Simulation summary

Ti(CH3)Cl3 adsorbed on Al-terminated γ-TiAl(110) precovered with 8.8 CH3 per nm², 1.37 nm² of surface per periodic cell / rev-vdW-DF2 (remark: the surface itself rearranges; the layer has a lower arrangement that the search missed; the search may have missed a lower arrangement of the layer; may include a further rebuilding of the surface; the layer is metastable) / shortest bond from adsorbate Ti to surface Ti: 2.72 angstrom / shortest Ti–Al bond length between adsorbate and surface: 2.77 angstrom / shortest C–Al bond length between adsorbate and surface: 2.19 angstrom / shortest Cl–Al bond length between adsorbate and surface: 2.38 angstrom / intra-adsorbate Ti–C bond length: 2.29 angstrom / largest C-H bond length inside the adsorbate: 1.11 angstrom